First-principles data

With PET-OMAD-S (machine-learned potential), we obtain for Pb3MgS4 (R-3m) a V/N of 23.6 Å³ per atom.

With HSE06 hybrid DFT, we obtain for the (100) surface of MgCu2GeSe4 (I-42m) (11.4 Å film) a VBM depth below vacuum of 6.51 eV.

Calculations on a (10-11)-oriented CrInO3 surface (R-3) (slab thickness = 8.6 Å) with r²SCAN+rVV10 yield an electron affinity of 4.55 eV.

With optB88-vdW, we obtain for a freestanding sheet of Pt2Se3Te (P2/m) (2 monolayers) a workfunction of 4.91 eV.

Calculations on SrPb2Te2Se (Immm) with DFT (PBEsol) (remark: doubtful) yield an ε(0) of 54.5.

With v2-sregTM, we obtain for a (11-20)-oriented WTa2TiN4 surface (P3m1) (slab thickness = 7.2 Å) a workfunction of 4.49 eV.

Calculations on Ta substituting for Sc (next to 8 Sc and 4 Y) in Y2Sc3 (I4/mmm) (1 in 15) with DFT (PBEsol) yield a density of states N(E) averaged over approximately E_F ± 0.4 eV of 1.649 states/eV per atom.

With DFT-LDA, we obtain for neutral Va_Te in a sheet of SiBiTe3 (30-atom supercell, referenced to the pure elements) (remark: doubtful: it includes the strain energy of another functional's geometry) an E_form of 1.66 eV.

Calculations on neutral Va_Sc (site 2 of 2) in Sc3Te4 (Pbam) (28-atom supercell, Sc-rich conditions) with DFT-LDA (remark: doubtful: it includes the strain energy of another functional's geometry) yield an E_form of 2.52 eV.

With DFT (PBEsol), we obtain for a (110)-oriented Pd2P surface (Cmc21) (slab thickness = 7.9 Å) a density of states N(E) averaged over approximately E_F ± 0.2 eV of 0.514 states/eV per atom.

Calculations on neutral Li_i in Na3Cs3As2 (R-3m) (32-site supercell) with DFT (PBEsol) yield a theoretical largest energy gap near the Fermi level of 0.251 eV and a theoretical electronic gap between occupied and empty levels of 0.000 eV.

Calculations on a (110) surface slab of ZnIrMnTi (~8 Å thick, outermost Ti replaced by Zr) with r2SCAN meta-GGA yield a workfunction of 4.35 eV.

Calculations on the (001) surface of vanadium monoxide (VO) (P4/nmm) (slab thickness = 13.4 Å) with LDA+SOC (remark: doubtful: it includes the strain energy of another functional's geometry) yield a surface energy of 1.09 J/m2.

With r2SCAN meta-GGA, we obtain for AgPd5Al (P1) a crystal density of 10.52 g/cm^3, an average nearest-neighbor distance of 2.701 Å, a unit-cell edge length a of 4.752 Å, a unit-cell edge length b of 4.791 Å, a lattice parameter c of 4.843 Å and an avg. distance from Ag to its 12 NNs of 2.785 Å.

Calculations on a (0001)-oriented Sn8AgAu6 surface (R-3) (slab thickness = 12.5 Å) with N12 (remark: doubtful: it includes the strain energy of another functional's geometry) yield a surface energy of 0.19 J/m2.

Calculations on a (100)-oriented BiBaLi surface (P4/nmm) (slab thickness = 7.5 Å) with HISS yield a theoretical E_g^dir of 1.334 eV.